First-principles data

r²SCAN-L run on MgSnCl6 [No. 148] finished: average electron effective mass = 0.80 m₀
optB88-vdW+U run on HfGeN2O [No. 107] finished: volume per atom = 15.5 A^3/atom
BEEF-vdW run on HgZn3S3Se [R3m] finished: volume per atom = 23.1 A^3/atom
rMS-RPBEl run on MgY2Co2 [No. 71], at 1.5 GPa finished: volume per atom = 19.5 A^3/atom
HSEsol run on SrScAg2 [No. 123] (remark: doubtful: the average over energy may be far from the value at the Fermi level itself, and can even change the other way) finished: electronic density of states near the Fermi level (within about 0.2 eV) = 0.712 states/eV per atom
SevenNet-0+D3(BJ) (machine-learned potential) run on Ba2CdTeO6 [No. 148] finished: volume per atom = 14.9 A^3/atom
PET-OMAD-S (machine-learned potential) run on Li2MgHgAs2 [No. 115] finished: volume per atom = 19.9 A^3/atom
HSE06 hybrid DFT run on LiGaSTe [No. 9] finished: calculated smallest valence-to-conduction band gap at the same k-point = 3.049 eV
HSE06 hybrid DFT run on ZrSnO4 [No. 119] finished: calculated band gap = 4.97 eV
MACE-MPA-0 (machine-learned potential) run on CdHg2BeTe4 [No. 82] finished: volume per atom = 32.9 A^3/atom
DFT (PBEsol) run on CdZn7S7Se [P3m1] finished: E_f = -0.77 eV atom⁻¹
r²SCAN+SOC run on In5GaP5As [No. 156], -1% biaxial strain in the (11-20) plane finished: calculated band gap = 0.47 eV
r2SCAN meta-GGA run on Ca3YLu2Rh6 [Cmmm] finished: lattice constant a = 4.768 angstrom, b = 14.32 angstrom, lattice parameter c = 6.803 angstrom, theoretical density = 8.411 g/cc, avg. NN distance rNN = 2.877 angstrom
r²SCAN+rVV10 run on Al4TiO8 [No. 12] finished: directionally averaged hole effective mass (harmonic mean) = 3.743 m₀
r2SCAN meta-GGA run on ordered Sn0.2Si0.3Ge0.5 [No. 160] finished: E_f = 0.08 eV atom⁻¹
r2SCAN meta-GGA run on In2AlAs2Sb [No. 119] finished: directionally averaged hole effective mass (harmonic mean) = 0.093 m₀